DFT results

compound & space group & case & theory & remark & result \\
\hline
ordered ZrSe$_{0.5}$Te$_{1.5}$ & P$\bar{3}$m1 & sheet, 1L & HSE06+D3(BJ) & doubtful: it includes the strain energy of another functional's geometry & ΔE$_{f}$ -0.96 eV atom⁻¹ \\
Sc2Zn2O5 & P-3m1 & (10-10) surface, 11.0 Å film & r²SCAN & - & E$_{vac}$ − E$_{CBM}$ 3.36 eV \\